Calculations on V_Ga near the SiO2/GaN interface on the polar faces of GaN (1.2 Å into GaN from interface 2, N-face GaN (000-1) / SiO2, 4-fold N coordination) with r2SCAN (remark: one site in one model; shallow levels aren't counted; the defect moves or rebonds away from this site; includes a wider rearrangement of the stack) yield a stable charge state q at E_F = E_V (GaN) of 3 e and a stable charge state for the Fermi level at the GaN conduction band minimum of -3 e.

With HISS, we obtain for a Ga vacancy with added 3 H near the interface of pseudomorphic Al0.25Ga0.75N on GaN(0001) (4.2 Å into the Al0.25Ga0.75N from interface 1, the Ga face, (0001), of GaN against Al0.25Ga0.75N) (remark: one site in one model; shallow levels aren't counted) a stable charge state q at E_F = E_V (GaN) of 1 e and a stable charge state for the Fermi level at the GaN conduction band minimum of 0.00 e.